DFT results

At the LDA level, W₃MoS₄Te₄ (space group P3m1) shows a calculated lowest direct band-gap energy E_dir of 1.272 eV. According to PBE, CsKAgAuCl₆ (space group F4̄3m) has a ΔEf of -1.04 eV atom⁻¹. According to PBE, ZrTiVN3 (space group P3m1) (+1.6% uniaxial strain along [1-100]) has a DOS within ~0.2 eV of EF of 0.534 states/eV per atom. At the MACE-MPA-0 (machine-learned potential) level, MoOF₂ (space group P4/mmm) (pressurized to 3 GPa) shows an atomic volume of 16.5 Å³/atom. According to PBEsol, B3P2N (space group Cmc21) has a lattice constant a of 8.963 Å, a lattice parameter b of 5.145 Å, a cell parameter along the c axis of 4.911 Å, a density of 3.179 g/cm3 and an avg. NN distance rNN of 1.708 Å. At the PBEsol level, InGaZnO₄ (IGZO) (space group R3m) ((0001) biaxial strain, ε = +1%) shows an atomic volume of 11.8 Å³/atom. At the r2SCAN level, cubic cesium antimonide (uniaxial [110] strain of -3%) shows an average electron effective mass of 0.25 mₑ. At the HSE06@PBE level, KGaO2 (space group Fd-3m) (at 5 GPa) shows a calculated lowest direct band-gap energy E_dir of 4.262 eV. According to LDA, Na₅LiSe₆ (space group P6̄2m) has an atomic volume of 23.4 Å³/atom. At the PBE+D3 level, Li₃Ga (space group Fm3̄m) (remark: without LO-TO splitting) shows a top zone-centre optical mode of 404 1/cm. At the revPBE level, orthorhombic perovskite scandium aluminate ((001) biaxial strain, ε = -2.4%) shows a calculated electronic band gap of 4.57 eV. According to r2SCAN, WTi3Si2Ge2 (space group Pm) has an atomic volume of 15.4 Å³/atom.